Task: estimate the r2SCAN-D4//ωB97X-D3(BJ) result for dissociative electron attachment to gas-phase WOS<sub>2</sub> yielding WS<sub>2</sub>⁻ + O (remark: not checked against measurements).
Answer: thermochemical threshold at 0 K 4.23 eV